orthorhombic BePd3 (space group Cmcm, no. 63) by r2SCAN meta-GGA (remark: not checked against measurements) => squared Drude plasma frequency (ħω_p)² along a 38.0 eV², squared Drude plasma frequency (ħω_p)² along b 27.3 eV², (ħω_p,c)² 21.5 eV²